Simulation summary

Within HISS, substitutional C on the O site in monoclinic zirconia (oxygen site having 4 zirconium neighbours, mean distance 2.21 Å, excess of spin-up over spin-down worth 1 μB at charge +1 and 0 μB at charge 0, charge +1 relaxed to a metastable form) (remark: one charge is never the lowest (negative U); such values missed their lab check) is found to have a relaxation energy (charge +1, from the geometry of charge 0) of 1.26 eV, a Huang Rhys factor (charge +1, from the geometry of charge 0) of 31, an effective phonon energy (charge +1, along the +1/0 configuration coordinate) of 36 meV, a relaxation energy (charge 0, from the geometry of charge +1) of 1.21 eV, a Huang Rhys factor (charge 0, from the geometry of charge +1) of 29 and an effective phonon energy (charge 0, along the +1/0 configuration coordinate) of 36 meV.

Substitutional Au on the Si site in zinc-blende silicon carbide (spin state with total moment 2 μB for defect charge -1 and 1 μB for defect charge -2) was studied in HSE (remark: the spin is unsure; such values missed their lab check), where its relaxation energy (charge -1, from the geometry of charge -2) equals 0.25 eV, its Huang Rhys factor (charge -1, from the geometry of charge -2) equals 4.8, its effective phonon energy (charge -1, along the -1/-2 configuration coordinate) equals 40 meV, its relaxation energy (charge -2, from the geometry of charge -1) equals 0.25 eV, its Huang Rhys factor (charge -2, from the geometry of charge -1) equals 4.7 and its effective phonon energy (charge -2, along the -1/-2 configuration coordinate) equals 41 meV.